OH- and H-passivated Ge(100)-2×1 (one of each per dimer, OH lining one side of the row and H the other), N atom (in N2, which has no bond to the surface; bonded to N; accepting an H bond from O; one of 2 alike) of reacted N2O (split into N2 (with no bond to the surface) and O (on Ge)), areal coverage of 0.78 per square nanometer; r2SCAN+rVV10 (remark: other products may be lower); N–N bond length 1.09 Å; H···acceptor distance of the hydrogen bond accepted from O 2.26 Å; perpendicular height above the outermost heavy atom of the adsorbate-free substrate 1.6 Å
LaCl3 (bulk) [P63/m], etch reaction LaCl3(s) + 3 NH3(g) → La(NH2)3(g) + 3 HCl(g); RPBE//r2SCAN+rVV10 (remark: only r2SCAN+rVV10 has a lab check's verdict); ΔE_rxn per atom removed (overall reaction) 5.87 eV
a-InZnO (In:Zn = 2:1), In atom (bonded to 5 O; 3.67 Å from the defect) at interstitial H (charge +1; as a hydroxyl; nearest metals Zn at 2.4 Å, In at 2.6 Å, In at 2.8 Å, In at 2.9 Å and In at 3.0 Å); r²SCAN (remark: not checked against measurements; a learned potential made the glass; the structure isn't a minimum in HSE06; without the cell's charged background, about 0.2 eV higher per unit of positive charge; with the core hole its sign may differ); ΔEB(In 1s, initial state) with respect to the pristine-film In average 0.05 eV; initial-state ΔBE(In 1s) vs. the same atom without the defect 0.06 eV
adsorbed CH3 on the silicon-terminated (111) surface of CoSi2 already bearing 3.6 CO per square nanometer, surface cell area 1.12 nm²; r2SCAN+rVV10//rev-vdW-DF2 (remark: the same calculation in rev-vdW-DF2 missed its lab check on clean surfaces); Ead (negative = bound) -2.39 eV; ΔE_ads relative to the clean surface (positive = weaker adsorption) -0.05 eV
a-Al2O3 functionalized with OH at 7.2 groups/nm², C atom (bonded to 3 H and C; one of 6 alike) of intact adsorbed 2,2,6,6-tetramethyl-3,5-heptanedione (enol), areal coverage of 0.45 per square nanometer; HSE06 ΔSCF on r2SCAN+rVV10 geometries (remark: its lab check passed, but had no case like this; one small patch, and a learned potential made the glass; the surface is metastable, as it has a lower form); C 1s core-level binding energy (CLBE, from the surface's pre-adsorption vacuum level, aligned to one measured peak) 290.11 eV
bare monoclinic HfO2(001), ordered monolayer of the phosphonic acid C11H23O3P (R-PO(OH)2 → RPO3H* + H*, R = undec-10-enyl, H* on a surface anion); r2SCAN+rVV10 on rev-vdW-DF2 geometries (remark: not checked against measurements; the surface may rebuild to a lower form; a small difference, which magnifies errors; at one density or more, includes a rearrangement of the surface; at one density or more, protons moved, so the layer isn't quite the equation's product); ΔE per added molecule (2.53 → 3.79 molecules/nm², ΔE < 0 favorable) -4.0 eV
the transition state for diffusion of F into the W(100) surface, 1.2 F atoms/nm², between its most stable site on the surface and that up to 2.15 Å deep; rev-vdW-DF2; F vibrational frequency (lower of two transverse modes, frozen lattice) 450 cm-1; ν⊥(F) (higher of two modes perpendicular to the path, fixed host) 509 cm-1
product complex for the gas-phase protonolysis reaction RhF6 + HCOOH → Rh(HCOO)F5 + HF, quartet state; ωB97M-V//ωB97X-D3(BJ) (remark: not checked against measurements); enthalpy change from the free reactants at 298 K -128.5 kJ mol⁻¹
bare Ru(0001), band of the symmetric Ru-C stretch of CH3 bonded to three Ru (3 modes per cell) at the reacting site after the step AlMe2* → AlMe* + Me* (earlier: AlMe3 monomer dissociates at its bond to Me), 1.0 nm² cell; r2SCAN+rVV10 (remark: one Me had left the Al atom beforehand, which the equation doesn't show; the product may have lower forms); average interatomic distance in the bonds that stretch 2.293 Å; longitudinal Cartesian force constant between the bonded atoms 2.2 eV/Å²
gas-phase reaction RuHF4 + H2 → RuH2F3 + HF; transition-state theory with Eckart tunneling on ωB97M-V//ωB97X-D3(BJ) (remark: this method missed its lab check on rates; a lower saddle may exist; one step's saddle wasn't found in DFT; needs a change of spin, so may be far slower); log10 of the reaction probability per collision at 100 °C, quartet path, high-pressure limit -21.5; log10 of the reaction probability per collision at 200 °C, quartet path, high-pressure limit -18.4; log10 of the reaction probability per collision at 300 °C, quartet path, high-pressure limit -16.1; log10 of the reaction probability per collision at 400 °C, quartet path, high-pressure limit -14.2
clean (110) face of TiO2 in the rutile structure, Si atom (in Cl3Si; bonded to 3 Cl, and to O of the surface) of the adsorbed product of the step Si2Cl6 → SiCl3* + SiCl3* (SiCl3 = trichlorosilyl), areal coverage of 0.87 per square nanometer; PBEsol ΔSCF on r2SCAN+rVV10 geometries (remark: its lab check passed, but had no case like this; the product may have lower forms); Si 2p3/2 core-level binding energy (CLBE, from the surface's pre-adsorption vacuum level, aligned to one measured peak) 108.54 eV
OsAl [No. 221], vacancy-mediated migration of Ca, substitutional on the Os site, paired with an Os vacancy, chemical potentials limited by the elemental phases or spontaneous vacancy formation, competing compounds neglected; optB86b-vdW on r2SCAN geometries (remark: the same calculation in r2SCAN missed its lab check; an upper bound; diffusion in real samples may be far faster); activation energy for diffusion including vacancy formation in the osmium-rich limit 3.78 eV; activation energy for diffusion including vacancy formation in the aluminum-rich limit 3.04 eV